First-principles data

compound	symmetry	system	functional	result
Sr2Zn2GeSn	P-6m2, no. 187	-	DFT-PBEsol	elastic constant C33 51.22 GPa; elastic constant C44 31.79 GPa; Poisson's ratio (Hill average) 0.213; longitudinal speed of sound in a polycrystal 4.075 km/s; transverse speed of sound in a polycrystal 2.461 km/s; elastic Debye temperature 275.0 K
intermetallic MgLaAg2	P6_3/mmc, no. 194	-	PET-OMat-S (machine-learned potential)	lowest optical phonon at the zone centre (negative if imaginary) 54.25 cm⁻¹
intermetallic Hf3CrCo8	R3m, no. 160	neutral Hf vacancy defect (next to 12 Co, 3 Cr and 1 Hf), 36-atom simulation cell, with respect to the elemental phases	DFT-PBEsol	formation energy 4.2 eV
intermetallic BaAg7Zn5	Cm, no. 8	substitutional Au impurity at the Ag site (next to 6 Ag, 2 Ba and 4 Zn), site fraction 1/14	HSEsol	density of states within about 0.4 eV of the Fermi level 0.319 states/eV per atom